With r²SCAN, we obtain for Ti2VGa3 (Immm) a Ga 4p orbital occupancy per atom of 2.5 and a Ga 4p-band center vs. EF (occupied states) of -2.98 eV.
With r2SCAN+U shifted to the HSE06 gap, we obtain for La2CoSnO6 (P21/c) a n(589 nm) nearly ⊥ ab of 2.09, a refractive index at 589 nm for light polarized at 9° to b of 2.11 and a n (λ = 589 nm, E at 9° to a) of 2.11.